Calculated properties

Compound, System, Functional, Remark, Result
"N-doped SiGe (F-43m, 7.3×10²⁰ cm⁻³, 3.12% of Si sites substituted)", "atomically ordered alloy, neutral dopants on a regular lattice, r2SCAN cell of the dopant-free crystal, SOC off", TASK on r2SCAN geometries, not checked against measurements, "band velocity relative to the undoped band's (corrected for the array's band folding, conduction band, at the level that one electron per dopant would reach) 0.82; spectral weight kept by the unfolded band (conduction band, at the level that one electron per dopant would reach) 62 %; share of the band on N (conduction band, at the level that one electron per dopant would reach) 6.3 %; share of the band on the replaced atom before doping (conduction band, at the level that one electron per dopant would reach) 1.5 %"
the gas-phase reaction SbH2(NHtBu) → SbH2(NH2) + Me2C=CH2, -, transition-state theory on ωB97M(2)//PBE0-D3(BJ), not checked against measurements, log10 of the high-pressure rate constant in s⁻¹ (200 °C) -17.6; log10 of the high-pressure rate constant in s⁻¹ (300 °C) -12.2; log10 of the high-pressure rate constant in s⁻¹ (400 °C) -8.4
"2L-WS2 on 1L-MoS2 (AbA BaB AcA stacking, lettered from the bottom)", "stacking listed bottom to top, anions in uppercase, layers strained to a common in-plane lattice constant", rev-vdW-DF2 with spin-orbit coupling, not checked against measurements, valence band maximum relative to the vacuum above (at Γ) -5.494 eV; share of the valence band maximum on layer 1 from the bottom 12 %; share of the valence band maximum on layer 2 from the bottom 58 %; share of the valence band maximum on layer 3 from the bottom 30 %; conduction band minimum relative to the vacuum above (at K) -4.462 eV; share of the conduction band minimum on layer 1 from the bottom 100 %
an isolated pair of neutral Li and Cs atoms, "lowest electronic state found, spin-unrestricted", scalar-relativistic Hartree-Fock, unlike r2SCAN's, net number of unpaired spins (2.2 Å apart) 2; net number of unpaired spins (2.4 Å apart) 2